B₂H₇K in P2₁2₁2₁
functional: r²SCAN
volume: 11 Å³ per atom

AgCaSi₂ in Cmcm
functional: r²SCAN
volume: 20 Å³ per atom